DFT results

Task: estimate the r2SCAN+rVV10 result for Ga2Te3 (Cc).
Answer: theoretical density 5.56 g cm⁻³, decomposition energy (negative if stable) -4 meV per atom and atomization energy per atom 3.10 eV per atom
In experiments on Ga2Te3 (F-43m), the cohesive energy is 3.04 eV per atom (heats of formation). In experiments on Ga2Te3 (cubic, F-43m), the density is 5.57 g/cm³ (298 K).